Task: estimate the hybrid DFT (HSE06) result for a complex of an aluminum-for-zirconium substitution and a fluorine-for-oxygen substitution in ordered Hf$_{0.5}$Zr$_{0.5}$O$_2$ [Pc, #7] (polar orthorhombic phase, Hf and Zr in alternate (001) planes, charge -1, spin 1/2, on the O site with 1 Hf and 2 Zr at a mean 2.11 Å, about C1 symmetry, nucleus: F with 1 Al at 1.93 Å, 1 Hf at 2.42 Å and 1 Zr at 2.47 Å, part of the defect, 2.47 Å from the atom with the most spin) (remark: in a test radical the isotropic part was over 25% off the all-electron value).
Answer: isotropic ¹⁹F hyperfine coupling a 151 MHz and axial ¹⁹F hyperfine coupling b (A∥ = a + 2b) 22.0 MHz

Task: estimate the hybrid DFT (HSE06) result for a complex of a fluorine-for-oxygen substitution and a hydrogen interstitial defect in hafnium(IV) oxide (HfO$_2$) [Pca2$_1$, #29] (charge -1, spin 1/2, on the O site with 3 Hf at a mean 2.10 Å, about C1 symmetry, nucleus: F with 1 H at 2.09 Å and 4 Hf at 2.09 to 2.67 Å, part of the defect, 2.54 Å from the atom with the most spin) (remark: this charge is never the stable one; the electron may be partly the host's own; in a test radical the isotropic part was over 25% off the all-electron value).
Answer: isotropic ¹⁹F hyperfine coupling a 62.9 MHz and axial ¹⁹F hyperfine coupling b (A∥ = a + 2b) 21.7 MHz